Simulation summary

| compound | system | functional | smallest-magnitude principal value of the ¹³C hyperfine tensor [MHz] | ¹³C hyperfine tensor eigenvalue with the second-largest absolute value [MHz] | largest-magnitude principal value of the ¹³C hyperfine tensor [MHz] | core contribution to A$_{iso}$(¹³C) [MHz] |
|---|---|---|---|---|---|---|
| 4H-SiC | (Si$_{\mathrm{C}}$ + Mg$_{\mathrm{Si}}$) complex, 4H polytype, charge +3, spin 1/2, on the quasi-cubic site of C and the quasi-cubic site of Si, about Cs symmetry, nucleus: C with 4 Si at 1.83 to 1.89 Å, 1.83 Å from the atom with the most spin, mean of 2 alike | hybrid DFT (HSE06) | 9.02 | 9.18 | 23.4 | -4.45 |